Simulation summary

PBEsol+DMFT run on Rh3Ti (Pm-3m) finished: largest lasting moment of a d shell in the paramagnet = 0.092 μB, largest instantaneous moment of a d shell = 1.556 μB
TM run on Al3MnNi2, (110)-oriented film, about 8 Å thick, with In for the outermost Al finished: magnetic moment = 0.5 μB per atom
rev-vdW-DF2 run on HfScSn (P4/nmm), (1 0 0) slab, 12.5 Å film finished: density of states within about 0.2 eV of the Fermi level = 0.990 states/eV per atom
r2SCAN run on SnGe2Si3N8 (Imm2), neutral N vacancy (next to 2 Ge and 2 Si), 28-atom cell finished: mean outward shift of the defect site's first shell of neighbours = 0.026 Å, largest shift of a host atom = 0.186 Å